DFT results

Ba2MnSe3 (space group Pnma) by r2SCAN+rVV10 -> hole mass (along c) 1.4 m_e, hole mass (along a) 2.7 m_e, hole mass (along b) 7.8 m_e
Al<sub>2</sub>Au<sub>6</sub>Ag (space group C2/m) by r²SCAN -> nearest neighbours (Au–Al) 2.52 Å, nearest neighbours (Ag–Au) 2.84 Å
AuCuCa<sub>2</sub>P<sub>2</sub> (space group P-6m2) by r²SCAN -> formation energy -0.98 eV per atom
Zr2CO (space group R-3m) by r²SCAN -> plasma frequency 5.83 eV, rms Fermi velocity 7.93 ×10⁵ m/s, resistivity times mean free path 12.4 ×10⁻¹⁶ Ω m², lowest plasma frequency 3.51 eV, highest plasma frequency 6.69 eV, resistivity times mean free path along best axis 9.60 ×10⁻¹⁶ Ω m²
RuCoMnSb (space group F-43m) by r²SCAN -> sizes of spin moments (with spin-orbit coupling, Mn) 3.62 μB, sizes of spin moments (with spin-orbit coupling, Co) 1.39 μB, sizes of spin moments (with spin-orbit coupling, Ru) 0.16 μB, net spin moment (with spin-orbit coupling) 5.01 μB per formula unit
Zr<sub>6</sub>Rb<sub>4</sub>CCl<sub>18</sub> (space group C2/m) by r2SCAN+rVV10 -> energy above hull 0.0 meV/atom, cohesive energy 4.65 eV/atom, density 3.29 g/cm³
ScNb2C3 (space group Pnma) by r²SCAN -> colour CIELAB (L*) 70, colour CIELAB (a*) -1, colour CIELAB (b*) -2, colour CIELAB (C*) 2
LiCuGa2Te4 (space group I-4) by r2SCAN+rVV10 -> bulk modulus 44 GPa
ZrMgN<sub>2</sub> (space group R-3m) by r²SCAN -> gap slope with pressure -7.8 meV/GPa, calculated gap slope with log volume 1.47 eV, calculated least direct gap slope with log volume 0.97 eV, hydrostatic bulk modulus 188 GPa
AuPt<sub>6</sub>Rh (space group P4/mmm) by r²SCAN -> sizes of spin moments (with spin-orbit coupling, Rh) 0.95 μB, sizes of spin moments (with spin-orbit coupling, Pt) 0.25 μB, net spin moment (with spin-orbit coupling) 2.40 μB per formula unit
Mg3Pd2Sn2 (space group C2/m) by r²SCAN -> interband ε2 (0.5 eV) 37, interband ε2 (0.75 eV) 29, interband ε2 (1 eV) 21, interband ε2 (1.25 eV) 22, interband ε2 (1.5 eV) 28, interband ε2 (2 eV) 23
TlPO4·H2O (space group P-1) by r2SCAN shifted to the HSE06 gap -> onset of direct absorption at 1 per μm 4.24 eV, calculated onset above band gap 0.68 eV, onset of direct absorption at 10 per μm 4.80 eV, direct absorption at 589 nm 0.00 per μm, efficiency of an ideal solar cell 0.5 μm thick by direct absorption 0.1 %
KZr2F8 (space group C2/m) by HSE -> calculated gap of one spin 8.71 eV
C8H19N2O2PS2 (space group P-1) by r2SCAN+rVV10 -> electron density of states mass 8.4 m_e, effective density of conduction states at 300 K 6.1e+20 per cm³, distance to the next conduction band 0.08 eV, hole density of states mass 17 m_e, effective density of valence states at 300 K 1.7e+21 per cm³, distance to the next valence band 0.07 eV
ordered Sr<sub>0.5</sub>Ca<sub>0.5</sub>AuAl (space group P-3m1) by r²SCAN -> states at Fermi level with spin-orbit coupling 0.57 per eV per atom
AlMgBa<sub>6</sub> (space group I4/mmm) by r²SCAN -> magnetic moment 0.00 μB per atom